Compound, Case, Functional, Remark, Result
reactant complex (RC) of the protolysis MoO2I2(g) + CH3OH(g) → MoO2(CH3O)I(g) + HI(g), calculated as a singlet, ωB97X-D3(BJ), -, Mo-I distance (bond that the reaction breaks) 2.64 Å; Mo-I Mayer bond order (bond that the reaction breaks) 1.00; H-O distance (bond that the reaction breaks) 0.97 Å; H-O Mayer bond order (bond that the reaction breaks) 0.94; Mo-O distance (bond that the reaction forms) 2.40 Å; Mo-O Mayer bond order (bond that the reaction forms) 0.25
the gas-phase insertion MoO2I2 + SiCl2 → MoO2(SiCl2I)I, -, ωB97X-D3(BJ), "a species has a lower, rearranged form", "Mo-I distance (broken bond, in the product) 3.86 Å; Mo-I Mayer bond order (broken bond, in the product) 0.08; Mo-Si distance (new bond in the product) 2.52 Å; Mo-Si Mayer bond order (new bond in the product) 0.88; Si-I distance (new bond in the product) 2.40 Å; Si-I Mayer bond order (new bond in the product) 1.19"